Calculated properties

DFT (r2SCAN) run on GaAl3N4 in Pm, O substituting for N (site 2 of 4), 1 in 16 finished: unit-cell edge length a = 5.068 angstrom, unit-cell parameter b = 3.108 angstrom, lattice constant c = 5.440 angstrom, average nearest-neighbor distance at the 4-coordinate dopant site = 1.980 angstrom, change in cell volume per atom = 0.602 %
DFT-PBE run on HgPt2Fe in P4/mmm finished: unit-cell edge length a = 2.879 angstrom, lattice constant c = 7.770 angstrom
DFT-PBE run on gallium telluride in P-3m1, Cd_Ga, 1 in 18 finished: unit-cell edge length a = 4.106 angstrom, lattice constant c = 7.175 angstrom, average nearest-neighbor distance at the 6-coordinate dopant site = 3.022 angstrom, change in cell volume per atom = 0.239 %
DFT-PBEsol run on GaAlAs2 in P3m1 finished: unit-cell edge length a = 4.011 angstrom, lattice constant c = 6.600 angstrom, density ρ = 4.452 g/cm^3, mean nearest-neighbor separation = 2.460 angstrom, smallest interatomic separation = 2.455 angstrom
PBE+D3(BJ) run on Ge2WCrTe6 in R3 finished: unit-cell edge length a = 6.899 angstrom, lattice constant c = 19.09 angstrom, density ρ = 7.258 g/cm^3, mean nearest-neighbor separation = 2.608 angstrom, mean interlayer spacing ⟨d⟩ = 6.364 angstrom
DFT (r2SCAN) run on Ag3Zn in P63/mmc finished: unit-cell edge length a = 5.723 angstrom, lattice constant c = 4.650 angstrom
DFT-PBEsol run on NbTiSr2O6 in P4/mmm finished: unit-cell edge length a = 3.961 angstrom, lattice constant c = 7.915 angstrom, density ρ = 5.508 g/cm^3, mean nearest-neighbor separation = 2.121 angstrom, mean bond length at the Ti site for 6-fold coordination = 1.975 angstrom
DFT (r2SCAN) run on Pb4Mg2S5Se in P3m1, Sb_Pb (site 2 of 4), 1 in 12 finished: unit-cell edge length a = 4.002 angstrom, lattice constant c = 20.57 angstrom, average nearest-neighbor distance at the 6-coordinate dopant site = 2.875 angstrom, change in cell volume per atom = -0.888 %
DFT-PBE run on GeSi2O6 in C2 finished: unit-cell edge length a = 8.803 angstrom, unit-cell parameter b = 4.998 angstrom, lattice constant c = 5.572 angstrom, lattice angle β of the conventional cell = 90.65 deg
DFT-PBEsol run on NiO in Fm-3m finished: unit-cell edge length a = 4.111 angstrom [observed: a = 4.195 Å (rock salt (B1), cubic form, rhombohedrally distorted below 150 C)]
DFT (r2SCAN) run on rubidium arsenide in P63/mmc, Ge_As, 1 in 6 finished: unit-cell edge length a = 6.118 angstrom, lattice constant c = 10.84 angstrom, average nearest-neighbor distance at the 11-coordinate dopant site = 3.836 angstrom, change in cell volume per atom = 2.139 %
DFT-PBE run on Si2GeSn in R3m, Mg_Sn, 1 in 7 finished: unit-cell edge length a = 4.036 angstrom, lattice constant c = 20.78 angstrom, average nearest-neighbor distance at the 4-coordinate dopant site = 2.562 angstrom, change in cell volume per atom = -1.576 %